When C2* → 2 C* on the Ru(101̄5) surface is calculated with harmonic transition-state theory on r²SCAN+rVV10//rev-vdW-DF2 (remark: the same calculation in rev-vdW-DF2 missed its lab check on barriers), the log10 of the rate constant of the forward reaction in s⁻¹ at 200 °C is -6.2, the log10 of the rate constant of the forward reaction in s⁻¹ at 300 °C is -2.9, the log10 of the rate constant of the forward reaction in s⁻¹ at 400 °C is -0.6 and the log10 of the backward rate constant in site⁻¹ s⁻¹ at 300 °C and unit coverages is -2.3. When gaseous Ta(NtBu)F⁺ (doublet, cation of: (tert-butylimido)fluorotantalum) is calculated with ωB97X-D3(BJ), the charge on the Ta atom from Hirshfeld population analysis (HPA) is 1.10 e, the Hirshfeld charge on the NtBu ligand is 0.05 e, the charge on the F atom from Hirshfeld population analysis (HPA) is -0.15 e, the Hirshfeld spin population on the Ta atom is 1.02, the net spin on the NC(CH₃)₃ ligand by Hirshfeld partitioning is -0.03 and the Hirshfeld spin population on the F atom is 0.01. When H2 adsorbed on a full inhibitor layer of acetylacetone (enol) (bound by Hacac → C5H7O2* + ½ H2; 3.4 per nm²) on TiN (100), bare (surface cell area 1.78 nm²) is calculated with optB88-vdW//r²SCAN+rVV10 (remark: r2SCAN+rVV10 missed its lab check on layers' densities and losses), the adsorption energy for molecular (undissociated) adsorption, negative if favourable is -0.20 eV. When Pca2₁ Hf₀.₅Zr₀.₅O₂ with 3.12% Ba on cation sites, compensated by vacancies on 1.56% of O sites (biaxially strained (+3%) (001) film, one Zr₁₆Hf₁₅BaO₆₃ special quasi-random supercell, monodomain state, direction 1 the long axis and direction 3 the polar axis, with P measured from fluorite) is calculated with r²SCAN+rVV10 (remark: not checked against measurements), the effective piezoelectric coefficient d33,f of a clamped film along the film normal is -10.42 pm/V. We ran ωB97M-V//ωB97X-D3(BJ) on the gas-phase electron-impact dissociative ionization e + PtOF₂ → PtF₂⁺ + O + 2e (remark: not checked against measurements) and found that its E_th (thermochemical, 0 K) is 13.63 eV. When silicon on the nitrogen site in beta-N₄Si₃ (global-minimum configuration found for each charge state) is calculated with HSE06 hybrid DFT (remark: its two charges lie on unlike sites or axes; not checked against measurements), the trap level E_t − E_v (1+/1−) is 3.23 eV, the pressure dependence of the (+1/-1) level above E_V, d(E_T − E_V)/dP is -11 meV/GPa and the pressure derivative of the (+1/-1) level depth below the conduction-band minimum is 25 meV/GPa. We ran RPBE on r²SCAN+rVV10 geometries on isolated Mo atom on substrate-free 1T-PtS₂ single layer with a cross-layer S vacancy pair on nearest-neighbour top and bottom sites (remark: not checked against measurements; the empty opening is metastable; a trap on the path costs more to leave; assumes that the spin changes freely; leaving the opening costs more) and found that its trans-sheet penetration energy barrier measured from the as-landed position is 1.21 eV. We ran B3LYP-D4/C-PCM with 12 explicit outer waters on the MoOF₆²⁻ ion in water solution (seven-coordinate pentagonal bipyramid, singlet spin state) and found that its average Mo–F bond length is 1.983 Å, its average molybdenum–oxo bond length is 1.673 Å, its no. of H-bonds donated to outer H₂O is 0.00 and its number of H-bonds accepted by the solute from the outer waters is 7. We ran DFT (PBEsol) on Mo_2 cluster on monolayer MoS₂ (lowest-energy structure found, unreacted with the surface) (remark: the same calculation in r2SCAN+rVV10 missed its lab check; rests on an intact structure that is metastable against reacting with the surface) and found that its island binding energy per atom with respect to well-separated adatoms (> 0 if bound) is 1.14 eV, its energy required to detach a single atom from the cluster onto the bare surface as an isolated adatom is 2.27 eV, its formation energy per metal atom (reference: bulk metal) is 4.00 eV and its E_bind per atom, free-atom reference (positive = stable) is 3.12 eV. We ran r²SCAN + T-matrix and Boltzmann transport on phosphorus incorporated on the zinc sublattice in GaInO₄Zn (space group R3m) (ordered cell, defect charge +3, defect density 1e20 cm⁻³, scattering by free carriers not included) (remark: this method missed its lab check on dopants that give free carriers; the defect's scattering is probably a little low; the real, disordered material conducts heat much less well) and found that its lattice thermal conductivity perpendicular to the c axis at 300 K is 18.1 W m⁻¹ K⁻¹ and its κ_L ∥ c at 300 K is 13.6 W m⁻¹ K⁻¹. We ran rev-vdW-DF2 on the reaction ZrCl* → Zr* + Cl* on Si-terminated ZrSi2(021) (axes c < a < b) (remark: this method missed its lab check) and found that its activation barrier relative to the adsorbed reactant is 1.32 eV. When a free-standing (0001) film of 6 cation layers cut from wurtzite (P63mc) AlN (2×2 cell, with 2 × (F⁻ added on the positive face and H⁺ added on the negative face) per 33 Å² cell) is calculated with r²SCAN+rVV10 (remark: not checked against measurements), the cation interlayer distance d_1,2, counted from the positive polar face is 2.350 Å, the cation interlayer distance d_2,3, counted from the positive polar face is 2.436 Å, the cation interlayer distance d_3,4, counted from the positive polar face is 2.430 Å, the cation interlayer distance d_4,5, counted from the positive polar face is 2.435 Å and the cation interlayer distance d_5,6, counted from the positive polar face is 2.412 Å. When gaseous VCl3(OEt)⁺ (singlet, cation of: trichloro(ethoxo)vanadium) is calculated with ωB97X-D3(BJ), the distance from the vanadium centre to a ligand chlorine atom is 2.069 Å, the d(V–O) is 1.622 Å, the chlorine–vanadium–chlorine angle is 110 °, the narrowest Cl–V–O angle is 108 ° and the maximum Cl–V–O valence angle is 109 °. When pseudomorphic Ir on Al(110) (3 monolayers) is calculated with r²SCAN+rVV10 (remark: the first layer mixes with or tears the substrate; a form with a torn or sheared substrate is lower), the electron work function is 5.42 eV, the d_min(first layer–Al_sub) is 2.44 Å, the abs(m_s) per atom in the topmost layer, Hirshfeld partitioning is 0.00 Bohr magnetons and the top-layer ε_d relative to E_F is -2.16 eV. We ran r2SCAN meta-GGA on W at the Σ3 (111)[1-10] symmetric tilt grain boundary in fcc Cu (most stable site, one solute atom per 0.66 nm²) and found that its shortest W–Cu interatomic distance involving the solute is 2.56 Å, its Bader charge of the tungsten solute is 0.59 e and its Voronoi polyhedral volume of the W solute atom is 12.0 Å3. When a single Nb adatom on the Si-terminated (101̄1) surface of C40-NbSi₂ (without surface reconstruction) is calculated with RPBE (remark: the same calculation in r2SCAN missed its lab check on pure metals' adatoms; its lowest form is Nb on Si's site plus Si adatom; a lower path may exist; may depend on the cell's size; may not be converged with the cell's size; uses lower magnetic states in which it wasn't relaxed; another, rearranged cut of this plane is lower; this ideal face wouldn't be stable in equilibrium), the E_m across [010] (from the lowest metastable state on the path) is 1.82 eV and the energy difference ΔE (saddle point minus unreconstructed defect) for the path across [010] is 1.54 eV.